Calculated properties

a substrate-free Hf0.5Zr0.5O2 film with a thickness of 8 cation layers, cut parallel to the (101) plane of the polar Pca21 crystal (polarization along c, alternating Hf and Zr planes, 1 O per 37 Å² cell on each surface replaced by 2 F each) was studied in LDA on r2SCAN+rVV10 geometries (remark: not checked against measurements; includes the effect of the field from its faces' net charge; the bare film is only metastable; it may have no barrier to the lower form; only metastable), where its surface reaction energy for HF on the bare film, per O swapped for 2 F with H2O eliminated (negative if downhill) equals -3.215 eV.
a substrate-free ZrO2 film with a thickness of 8 cation layers, cut parallel to the (011) plane of the polar Pca21 crystal (polarization along c, 1 Cl⁻ adsorbed on the positive surface and 1 H⁺ on the negative surface per 38 Å² cell) was studied in r2SCAN on r2SCAN+rVV10 geometries (remark: not checked against measurements; the bare film is only metastable), where its adsorption energy ΔE_ads of HCl on the bare slab, normalized per pair of surface charges added (negative if stabilizing) equals -3.054 eV.
a substrate-free HfO2 film with a thickness of 8 cation layers, cut parallel to the (011) plane of the polar Pca21 crystal (polar axis ∥ c, double-sided H2O adsorption at 4 per 37 Å² per face) was studied in r2SCAN+rVV10 (remark: this method missed its lab check; includes the effect of the field from its faces' net charge; the bare film is only metastable), where its E_ads per H2O on the clean slab (negative if exothermic) equals -1.421 eV.